When InGa3Al2N6 (space group P-4m2) (+3% biaxial strain in the (001) plane, other dimensions held) is calculated with DFT-PBE (remark: doubtful), the static dielectric constant κ is 12.0.

When cesium silicofluoride (Cs2SiF6) (space group Fm-3m) is calculated with DFT-r2SCAN, the static dielectric constant κ is 4.9.

When beta-disodium disulfide (+1% [0001] uniaxial strain) is calculated with DFT-PBE (remark: doubtful), the static dielectric constant κ is 8.2.

We ran PBE+D3(BJ) on ZnSnO2 (space group I4mm) (remark: doubtful) and found that its static dielectric constant κ is 11.2.

When B3P2N (space group Cmc21) is calculated with DFT-PBEsol (remark: doubtful), the static dielectric constant κ is 10.9.

We ran DFT-PBE on CdZn5S4Se2 (space group P3m1) (remark: doubtful) and found that its static dielectric constant κ is 10.1.

When LiPTeO6 (space group Imma) is calculated with DFT-PBEsol, the static dielectric constant κ is 12.6.

We ran DFT (LDA) on hafnium(IV) oxide (HfO2) (space group P42/nmc) and found that its static dielectric constant κ is 56.3. Experimentally, HfO2 (phase not stated) has a static permittivity of 25 (298 K).

We ran DFT-PBEsol on K2AuAs (space group Cmcm) ((001)-plane biaxial strain: -2%) (remark: doubtful) and found that its static dielectric constant κ is 13.2.

When Ba2PCl (space group R-3m) is calculated with DFT-PBEsol (remark: doubtful), the static dielectric constant κ is 16.9.

When ditantalum pentoxide (Ta2O5) (space group Cmmm) (starting from the P2/m structure) is calculated with DFT-r2SCAN, the static dielectric constant κ is 287.5. Experiment gives Ta2O5 (phase not stated) a static permittivity of 26 (approximate).

We ran DFT-PBEsol on ordered GaP0.5As0.5 (space group Pmn21) ((001)-plane biaxial strain: +2%) (remark: doubtful) and found that its static dielectric constant κ is 14.7.

We ran DFT-PBEsol on willemite-II trisilicon tetranitride and found that its static dielectric constant κ is 9.5. Experiment gives Si3N4 (phase not stated) a static permittivity of 7.5 (300 K).

When lanthanum copper oxyselenide (LaCuOSe) (space group P4/nmm) is calculated with DFT-PBE, the static dielectric constant κ is 23.1.

When ordered Sc0.8In0.2N (space group R-3m) is calculated with DFT-PBEsol, the static dielectric constant κ is 49.2.

We ran DFT-PBE on wurtzite BP (space group P63mc) (+1% biaxial strain in the (0001) plane) and found that its static dielectric constant κ is 9.2. In experiments on unstrained BP (cubic, F-43m), the static permittivity is 11 (298 K).

We ran DFT-PBE on In2AlGaO6 (space group R3) ((0001)-plane biaxial strain: -1%) and found that its static dielectric constant κ is 14.2.

When double perovskite Ba2ScNbO6 ((001) biaxial strain, ε∥ = +1.6%, ε⊥ = 0) is calculated with DFT-PBEsol, the static dielectric constant κ is 80.5. When unstrained Ba2ScNbO6 (phase not stated) is measured, the static permittivity is 35.7 (ceramic, microwave).

When SnSiO4 (space group Cmmm) is calculated with DFT-PBEsol, the static dielectric constant κ is 12.9.

When InScZnO4 (space group R3m) is calculated with DFT-PBEsol, the static dielectric constant κ is 13.6.

When BaCa2S3 (space group P-3m1) (in the BaSr2S3 lattice) is calculated with DFT-PBEsol, the static dielectric constant κ is 17.5.

When Hf2SnGeO8 (space group Immm) is calculated with DFT-PBEsol, the static dielectric constant κ is 18.8.

We ran PBE+D3 on rock-salt SrS (space group Fm-3m) and found that its static dielectric constant κ is 11.5. As measured, SrS (Fm-3m) has a static permittivity of 9.4.

When InGa2AlP4 (space group P-4m2) (+4.5% uniaxial strain along [001]) is calculated with DFT-PBEsol (remark: doubtful), the static dielectric constant κ is 13.1.

When KBiTe2 (space group R-3m) (+1.6% biaxial strain in the (0001) plane) is calculated with DFT-r2SCAN, the static dielectric constant κ is 40.2.

We ran DFT-PBEsol on MgCdZnSe3 (space group P3m1) (remark: doubtful) and found that its static dielectric constant κ is 9.6.

When calcite CaCO3 (space group R-3c) is calculated with DFT-PBEsol, the static dielectric constant κ is 8.7. In experiments on it, the static permittivity is 8.2 (293 K).

When InAlO3 (space group P63/mmc) (at 6 GPa) is calculated with DFT-PBE, the static dielectric constant κ is 10.1.

When InGa2AlO6 (space group R3) ((0001)-plane biaxial strain: -1.2%) is calculated with DFT-PBEsol, the static dielectric constant κ is 13.4.

We ran DFT-PBEsol on ordered AlP0.5As0.5 (space group R3m) (ε = -1.5% along [1-100], all other strain components zero) and found that its static dielectric constant κ is 10.9.

We ran r²SCAN+D3(BJ)-ATM on MgZn3Se4 (space group P3m1) and found that its static dielectric constant κ is 8.6.

When spinel trizirconium tetranitride is calculated with DFT-PBEsol (remark: doubtful), the static dielectric constant κ is 113.4. When Zr3N4 (amorphous) is measured, the static permittivity is 36 (film, grown by atomic layer deposition).